| Compound | Space group | System | Method | Remark | Result |
|---|---|---|---|---|---|
| reactant complex of the gas-phase abstraction Mo((CH3)3CN)2Cl2 + H → Mo(CH3C(CH2)(CH3)N)((CH3)3CN)Cl2 + H2 | - | doublet | r²SCAN-D4//ωB97X-D3(BJ) | not checked against measurements | ΔH(298 K) relative to separated reactants -4.9 kJ mol⁻¹ |
| yttrium aluminum nitride YAl3N4 | No. 8 | Rh_Al, an ordered alloy, on the 2a site with 4 N neighbours at a mean 1.95 Å | DFT (r2SCAN) | - | net atomic charge of Rh from Bader analysis, defect charge state +2 0.46 e; net atomic charge of Rh from Bader analysis, defect charge state +1 0.93 e |